Calculated properties

Compound; Symmetry; Theory; Result
Li6B4H; P-31m; a learned potential, on a structure that the potential relaxed and DFT didn't; "MLIP-relaxed volume (no DFT relaxation) 10.83 Å³/atom; MLFF formation energy E_form of the MLFF-optimised structure without DFT re-optimisation -0.133 eV atom⁻¹; energy relative to competing phases from a machine-learning potential, on a geometry optimized with the potential but not with DFT 114 meV per atom"
LiYS2; R-3m; r2SCAN with the gap of HSE06, with independent particles; "optical constant k of the film at 248 nm 1.33; n_film(248 nm) 2.36"